TiTaNbRh (110) in No. 99, 9.0 Å slab
functional: PET-OMat-S (machine-learned potential)
γ<sub>surf</sub>: 2.03 J/m2

Pb4Sn4Se2TeS5 in Immm
functional: PET-OMAD-S (machine-learned potential)
Hill-averaged shear modulus G<sub>H</sub>: 24.13 GPa
E<sub>VRH</sub>: 62.74 GPa
maximum zone-centre phonon frequency ω<sub>max</sub> of the modelled cell: 215.8 cm^-1
ν (Hill average): 0.300
longitudinal acoustic velocity (polycrystalline average): 3.504 km/s
v<sub>t</sub> (polycrystal): 1.874 km/s

Ba<sub>2</sub>Cd<sub>2</sub>Sb<sub>3</sub> in No. 12, silver-for-cadmium substitution (site 1 of 2), doped with 12.5% silver
functional: DFT-HSE06
calculated largest gap near E<sub>F</sub>: 0.382 eV
calculated gap between the highest occupied and lowest unoccupied levels: 0.000 eV

Ca4Al2N in I41/amd, (110) surface, 5.1 Å film
functional: DFT-HSE06
remark: doubtful: it includes the strain energy of another functional's geometry
γ<sub>surf</sub>: 0.93 J/m2

BiSb<sub>3</sub>Se<sub>4</sub>Te<sub>2</sub> in No. 8, chlorine-for-selenium substitution (site 2 of 4), substitution level 1/12
functional: HSE06+D3(BJ)
remark: doubtful: it includes the strain energy of another functional's geometry
substitutional energy: 0.06 eV

Ca<sub>2</sub>MgNi<sub>2</sub> (100) in No. 71, 10.3 Å slab
functional: OFR2
work function: 3.04 eV

NiBi<sub>2</sub> (001) in No. 205, 9.7 Å slab
functional: DFT-PBEsol
density of states within about 0.2 eV of the Fermi energy: 0.535 states/eV per atom

Co<sub>2</sub>PdNi<sub>6</sub> in No. 12
functional: SevenNet-l3i5 (machine-learned potential)
remark: without LO-TO splitting
highest optical phonon frequency at Γ: 290 cm^-1

Pt<sub>2</sub>GeSi<sub>2</sub> in No. 11
functional: DFT-PBEsol
remark: without LO-TO splitting
highest optical phonon frequency at Γ: 421 cm^-1

MnPt3Al2 in P4/mmm, Ga substituting for Pt (next to 8 Al and 4 Pt), 1 in 12
functional: PET-OMat-S (machine-learned potential)
substitutional energy: 2.13 eV

Ru<sub>2</sub>Al<sub>3</sub> in No. 139, tantalum-for-ruthenium substitution, substitution level 1/10
functional: DFT-r2SCAN
density of states within about 0.4 eV of the Fermi energy: 0.258 states/eV per atom

Ti<sub>4</sub>VGa<sub>5</sub> (110) in No. 123, 7.7 Å slab
functional: DFT (LDA)
work function: 4.23 eV

La<sub>2</sub>Rh<sub>3</sub>Al in No. 166, neutral lanthanum antisite on the aluminum site, calculated in a cell of 24 atoms
functional: DFT-PBEsol
density of states within about 0.4 eV of the Fermi energy: 0.537 states/eV per atom

Hf3Co2Cu in P4/mmm, (110) surface, 6.7 Å film
functional: DFT-PBEsol
γ<sub>surf</sub>: 1.90 J/m2

Ba<sub>6</sub>RhPd<sub>2</sub>Au in No. 146, platinum-for-rhodium substitution, substitution level 1/4
functional: MACE-MPA-0 (machine-learned potential)
substitutional energy: -1.39 eV

MgLaNi<sub>2</sub>P<sub>2</sub> (11-20) in No. 164, 4.0 Å slab
functional: DFT-r2SCAN
density of states within about 0.2 eV of the Fermi energy: 0.514 states/eV per atom

BeZn<sub>2</sub>SSe<sub>2</sub> (100) in No. 44, 5.7 Å slab
functional: DFT-r2SCAN
γ<sub>surf</sub>: 0.48 J/m2

ScRuPtSn (100) in No. 119, 4.3 Å slab
functional: DFT-HSE06
work function: 3.59 eV

Zr<sub>3</sub>Pd<sub>2</sub>Zn in No. 99, neutral zinc-site vacancy, 24-atom supercell, referenced to the pure elements
functional: PET-OMAD-S (machine-learned potential)
defect formation energy: 1.49 eV

TaRhP (001) in No. 62, 10.7 Å slab
functional: r²SCAN+D3(BJ)-ATM
density of states within about 0.2 eV of the Fermi energy: 0.748 states/eV per atom

BaSr4Ca in P4/mmm, (101) surface, 13.3 Å film
functional: rev-vdW-DF2
work function: 2.51 eV

Ga<sub>4</sub>BP<sub>5</sub> in No. 160, neutral phosphorus-site vacancy (site 1 of 5), calculated in a cell of 40 atoms
functional: DFT (LDA)
remark: doubtful: the moment doesn't fit the electron count, so bands are partly filled on this k-mesh
calculated gap between the highest occupied and lowest unoccupied levels: 0.000 eV

Cu<sub>3</sub>Sn in No. 139, neutral tin-site vacancy, calculated in a cell of 32 atoms
functional: DFT-r2SCAN
remark: doubtful
density of states within about 0.4 eV of the Fermi energy: 0.230 states/eV per atom

TiRuO<sub>3</sub> in No. 11
functional: DFT-r2SCAN
remark: doubtful
harmonic mean of the directional hole effective masses: 3.594 mₑ